- Zr2AuAg (space group I4/mmm): DFT-PBEsol isotropic aggregate VP 4.125 km/s, polycrystalline shear wave velocity 1.911 km/s, Debye temperature from elastic wave velocities 240.7 K
- TaNiB (space group Cmcm): DFT-HSE06 electronic DOS in a window of about ±0.2 eV centered on the Fermi energy 0.230 states/eV per atom